Simulation summary

non-crystalline ZnSnO3, reaction Zn-O + NH3 → Zn-NH2 + H-O of one molecule with one Zn-O bond, at one 1.96 Å bond picked for a low product, with the attacked Zn bonded to 4 O, and the leaving O to 3 Zn and 1 Sn at angles of 98°, 109° and 148° to the bond
functional: r2SCAN on r2SCAN+rVV10 geometries
remark: the same calculation in r2SCAN+rVV10 missed its lab check on reaction energies; a learned potential made the glass; other bonds change too; the search is unsure in glasses with a metal; the attacked bond doesn't fully break; includes a lasting rearrangement of the glass
overall reaction energy from the free gas molecule and guest-free glass to the product (negative if downhill): 0.54 eV

H atom transfer from adsorbed CHCHCHC to the Al-terminated Ni2Al3(10-11) surface, leaving CCHCHC*
functional: rev-vdW-DF2
remark: not checked against measurements
ΔE_rxn (species adsorbed separately): 0.36 eV

HfH(NH)* → Hf(NH)* + H* on Hf/N-terminated HfN(100)
functional: RPBE//rev-vdW-DF2
remark: this method puts whole depositions too far uphill
ΔE_rxn (species adsorbed separately): 0.70 eV

clean (110) facet of GaAs, etch step (*As)2(*AsBr)GaBr → the surface without it + GaBr(g) (GaBr leaving; once the site has reacted with 1 Br2), 1.35 nm² cell
functional: rev-vdW-DF2//r2SCAN+rVV10
remark: not checked against measurements
reaction energy (products separated): 2.03 eV
E_des of the gaseous product: 0.94 eV